First-principles data

Crystal; Space group; System; Functional; Remark; Result
TiRh3; Pm-3m; +3% uniaxial strain along [111], other dimensions held; PBEsol; -; softest optical mode frequency at q = 0 (negative if unstable) 150.1 cm⁻¹
Cs5F2H3; C2/m; +2.4% biaxial strain in the (001) plane, other dimensions held; r2SCAN; -; "softest optical mode frequency at q = 0 (negative if unstable) 31.41 cm⁻¹; mean high-frequency relative permittivity 2.580; n_∞ (orientational average) 1.606"
BrOSb; P4/nmm; -; r2SCAN; -; softest optical mode frequency at q = 0 (negative if unstable) -67.44 cm⁻¹
MnTiF6; Fm-3m; -2% uniaxial strain along [111]; PBEsol; -; softest optical mode frequency at q = 0 (negative if unstable) -36.81 cm⁻¹
LuO6TaZr; P4_2nm; -; PBEsol; -; "softest optical mode frequency at q = 0 (negative if unstable) 63.44 cm⁻¹; mean high-frequency relative permittivity 5.070; n_∞ (orientational average) 2.252; n_e − n_o 0.111"
InNiSn; Imma; -; SevenNet-0 (machine-learned potential); -; softest optical mode frequency at q = 0 (negative if unstable) -69.47 cm⁻¹
ErFe4Mn; F-43m; -; PET-OMat-S (machine-learned potential); -; softest optical mode frequency at q = 0 (negative if unstable) 139.7 cm⁻¹
Mg2CdZnO4; Cm; +1% biaxial strain in the (001) plane; PBEsol; -; "softest optical mode frequency at q = 0 (negative if unstable) 75.05 cm⁻¹; mean high-frequency relative permittivity 4.169; n_∞ (orientational average) 2.042"
GaAlN2; P3m1; at 3 GPa; PBEsol; -; "softest optical mode frequency at q = 0 (negative if unstable) 179.9 cm⁻¹; isotropic average of the lattice thermal conductivity tensor at 300 K 182.8 W/m·K; 300 K lattice thermal conductivity (LTC) transverse to the c axis 210.5 W/m·K; direction-averaged lattice contribution to the thermal conductivity at 300 K with every element isotopically pure 198.0 W/m·K"
CaIn2O4; Cmcm; +1% biaxial strain in the (100) plane; PBEsol; -; softest optical mode frequency at q = 0 (negative if unstable) 51.09 cm⁻¹
CGaV2; R3m; -; PBEsol; -; "softest optical mode frequency at q = 0 (negative if unstable) 124.7 cm⁻¹; basal-plane resistivity due to electron-phonon scattering at 300 K 11.36 uOhm cm; c-axis resistivity due to electron-phonon scattering at 300 K 53.39 uOhm cm; electron-phonon coupling parameter 0.224; mean free path of electrons at 300 K 8.546 nm"
CuMg2Ti; I4/mmm; -; PET-OMat-S (machine-learned potential); -; softest optical mode frequency at q = 0 (negative if unstable) 72.58 cm⁻¹
AgGaTe4; P2/m; at 1 GPa; PET-OMAD-S (machine-learned potential); -; softest optical mode frequency at q = 0 (negative if unstable) 51.16 cm⁻¹
AgMo4Pt3; Cmm2; -; PBEsol; -; "softest optical mode frequency at q = 0 (negative if unstable) 90.69 cm⁻¹; electron-phonon coupling parameter 0.402; mean free path of electrons at 300 K 5.018 nm"
Ge4S4SeSn2Te; Cm; -; PET-MAD-S 1.6 (machine-learned potential); doubtful: it relaxed to a cell whose proportions differ from the given one's by over 8%; softest optical mode frequency at q = 0 (negative if unstable) 45.48 cm⁻¹
Br2CdI2Pb; C2/m; +1.12% shear strain between [010] and [001]; rVV10; -; softest optical mode frequency at q = 0 (negative if unstable) 29.57 cm⁻¹
Al6YZr; P-6m2; -; PBEsol; -; "softest optical mode frequency at q = 0 (negative if unstable) 127.5 cm⁻¹; basal-plane resistivity due to electron-phonon scattering at 300 K 143.7 uOhm cm; c-axis resistivity due to electron-phonon scattering at 300 K 35.38 uOhm cm; electron-phonon coupling parameter 0.271; mean free path of electrons at 300 K 11.53 nm"
AlSr2Zn2; Immm; -; PBEsol; -; softest optical mode frequency at q = 0 (negative if unstable) 80.09 cm⁻¹
Ti4W; C2/m; -; EAM (force field); -; softest optical mode frequency at q = 0 (negative if unstable) 94.80 cm⁻¹
FeMn2Ni; Pmm2; at 4 GPa; PBEsol; -; softest optical mode frequency at q = 0 (negative if unstable) 151.8 cm⁻¹
AsOSe; I4/mmm; -; r2SCAN; -; softest optical mode frequency at q = 0 (negative if unstable) -265.8 cm⁻¹
B2CdO4; Cccm; -; HSE06; -; softest optical mode frequency at q = 0 (negative if unstable) 36.33 cm⁻¹
BeCd2ZnTe4; R3m; +1% biaxial strain in the (0001) plane; PBEsol; -; softest optical mode frequency at q = 0 (negative if unstable) 26.73 cm⁻¹
Y2CN2O2; P-3m1; on the lattice of Lu2CN2O2; PBEsol; -; "softest optical mode frequency at q = 0 (negative if unstable) 117.6 cm⁻¹; mean high-frequency relative permittivity 4.195; n_∞ (orientational average) 2.048; n_e − n_o 0.312"